Formula, Symmetry, Case, Theory, Result
cubic Cs3Sb, -, +2.4% equibiaxial strain in (110), PBEsol+D3(BJ), strain energy 4.829 meV/atom; avg. in-plane stress (+ = tension) 0.726 GPa
CdZn2S3, P3m1, -2.4% uniaxial strain along [1-100], PET-OMat-S (machine-learned potential), strain energy 2.736 meV/atom; uniaxial stress (tension positive) -1.650 GPa